First-principles data

Within transition-state theory on r2SCAN+rVV10, the reaction O-H* + Ru(tmm)(CO)3 → O-Ru(CO)3(tmm·H)* (Ru(tmm)(CO)3 = tricarbonyl(trimethylenemethane)ruthenium) at a full inhibitor layer of butyl(dimethylamino)dimethylsilane (bound by SiMe2(nBu)(NMe2) + H* → SiC6H15* + C2H7N; 0.7 per nm²) on methylated amorphous SiO2 (a model of SiOCH), with 2.8 Si-CH3 and 1.4 OH per nm² (1.45 nm² cell, gas at 10 Pa) (remark: not checked against measurements; a higher saddle may lie on the way; an unconfirmed saddle; one patch of a glass that a learned potential made; the product can fall back, so it assumes a further step that takes 1 s; the slab may have a lower form; with estimated vibrations) is found to have a log10 of the net rate per site in s⁻¹ at 150 °C, ignoring competing reactions of -15.6, a log10 of the net rate per site in s⁻¹ at 250 °C, ignoring competing reactions of -15.3 and a log10 of the net rate per site in s⁻¹ at 350 °C, ignoring competing reactions of -15.1.

Within transition-state theory on r2SCAN+rVV10, the reaction RuO4 → RuO4* (in which the surface's Si-N bond parts) at a full inhibitor layer of benzenethiol (bound by PhSH + NH2* → C6H5S* + NH3; 3.4 per nm²), less one molecule per cell, on amorphous Si3N4 with 4.3×10¹⁴ cm⁻² NH2 and 4.3×10¹⁴ cm⁻² NH (1.16 nm² cell, gas at 10 Pa) (remark: not checked against measurements; a higher saddle may lie on the way; from a constrained structure, not a true saddle; its edge-sharing tetrahedra may be unusually reactive; one patch of a glass that a learned potential made; other bonds change too; the product can fall back, so it assumes a further step that takes 1 s; the slab has a lower form; with estimated vibrations) is found to have a log10 of the net rate per site in s⁻¹ at 150 °C, ignoring competing reactions of -25.1, a log10 of the net rate per site in s⁻¹ at 250 °C, ignoring competing reactions of -20.1 and a log10 of the net rate per site in s⁻¹ at 350 °C, ignoring competing reactions of -17.5.

Within transition-state theory on r2SCAN+rVV10, the reaction HfCl4 → HfCl3* + Cl* at a full inhibitor layer of ethanol (bound by EtOH → C2H5O* + ½ H2; 6.7 per nm²), less one molecule per cell, on bare W(110) (1.48 nm² cell, gas at 10 Pa) (remark: not checked against measurements; from a constrained structure, not a true saddle; the inhibitors move aside, over an unknown barrier; the reference layer relaxed to a lower form; the top may be a constrained point on the way into the layer; with estimated vibrations) is found to have a log10 of the net rate per site in s⁻¹ at 150 °C, ignoring competing reactions of -2.0, a log10 of the net rate per site in s⁻¹ at 250 °C, ignoring competing reactions of -1.7 and a log10 of the net rate per site in s⁻¹ at 350 °C, ignoring competing reactions of -1.5.

The reaction C5HF6O2* + H2O → Hhfac + OH* at a full inhibitor layer of hexafluoroacetylacetone (enol) (bound by Hhfac → C5HO2F6* + ½ H2; 2.5 per nm²) on bare Ru(0001) (1.57 nm² cell, gas at 10 Pa) was studied in transition-state theory on optB88-vdW//r2SCAN+rVV10 (remark: r2SCAN+rVV10 missed its lab check on layers' densities and losses; includes a rearrangement of the surface; the loss may only thin the layer), where its log10 of the net rate per site in s⁻¹ at 150 °C, ignoring competing reactions equals -5.3, its log10 of the net rate per site in s⁻¹ at 250 °C, ignoring competing reactions equals -2.7, its log10 of the net rate per site in s⁻¹ at 350 °C, ignoring competing reactions equals -1.0 and its log10 of the net rate per site in s⁻¹ at 450 °C, ignoring competing reactions equals -0.3.

The reaction O-H* + MoO2Cl2 → O-MoO2Cl* + HCl at a full inhibitor layer of CF3C2H4SH (bound by CF3C2H4SH + OH* → C3H4SF3* + H2O; 2.7 per nm²), less one molecule per cell, on amorphous Al2O3 with 7.2 OH per nm² (1.11 nm² cell, gas at 10 Pa) was studied in transition-state theory on optB88-vdW//r2SCAN+rVV10 (remark: not checked against measurements; from a constrained structure, not a true saddle; one patch of a glass that a learned potential made; the slab has a lower form; with estimated vibrations), where its log10 of the net rate per site in s⁻¹ at 250 °C, ignoring competing reactions equals 0.1, its log10 of the net rate per site in s⁻¹ at 400 °C, ignoring competing reactions equals 0.1 and its log10 of the net rate per site in s⁻¹ at 550 °C, ignoring competing reactions equals 0.1.

The reaction O-H* + Hf(MeCp)2Me(OMe) → O-Hf(MeCp)2(OMe)* + CH4 (Hf(MeCp)2Me(OMe) = methoxo(methyl)bis(methylcyclopentadienyl)hafnium) at a full inhibitor layer of aniline (bound by aniline + OH* → C6H6N* + H2O; 4.2 per nm²) on a-HfO2 with a surface OH coverage of 6.7 per nm² (1.19 nm² cell, gas at 10 Pa) was studied in transition-state theory on r2SCAN+rVV10 (remark: not checked against measurements; a surface atom is drawn up, over an unknown barrier; from a constrained structure, not a true saddle; one patch of a glass that a learned potential made; the final products' energy is unknown; with estimated vibrations), where its log10 of the net rate per site in s⁻¹ at 150 °C, ignoring competing reactions equals -39.4, its log10 of the net rate per site in s⁻¹ at 250 °C, ignoring competing reactions equals -32.8 and its log10 of the net rate per site in s⁻¹ at 350 °C, ignoring competing reactions equals -28.3.